First-principles data

formula; symmetry; functional; lowest zone-center optical phonon frequency (negative if imaginary) [cm-1]
MgSc2SiO6; P-6m2; optPBE-vdW; 22.80
LiAgGa2Sn2Se8; Imm2; PET-OMAD-S (machine-learned potential); 42.68
Rb3AgH4; Imm2; PBEsol; 46.29
TiTa4Mn5; P4/mmm; PBEsol; 49.26
LaCu7O12; Im-3; MACE-MPA-0 (machine-learned potential); 114.3
HgHF; P4/nmm; SevenNet-l3i5 (machine-learned potential); -895.1
Ni2Pd4Co3In3; P3m1; PET-OMat-S (machine-learned potential); 30.22
BaAu2O2; I4_1/amd; WC; 40.23
VCo2Pt; P4/mmm; PBEsol; 103.8
CaRuFeP2; I-4m2; r2SCAN; 173.4
In3GaAs3Sb; Amm2; SOGGA11; 14.17
W6AgSe8; R-3; PET-OMat-S (machine-learned potential); 26.97
InAl5As3Sb3; P3m1; MACE-MPA-0 (machine-learned potential); 32.32
C10H7As3; P-1; rVV10; 28.13
B7NAs6; I-4m2; GFN1-xTB (tight binding); -309.3
Li2CaAg2As2; R-3m; PET-MAD-S 1.6 (machine-learned potential); 56.00